{"formula": "Al8MoW5", "sg": "#65", "xc": "r²SCAN", "mean Mo–neighbor distance (14 nearest neighbors) [Å]": 2.881}